Simulation summary

Sr8Te3SeH8 (C2/m); HSE06 (remark: doubtful); hole mass (harmonic mean over directions): 0.631 m_e
Ta3Nb2VN3 (Cm); rev-vdW-DF2; calculated band gap: 0.00 eV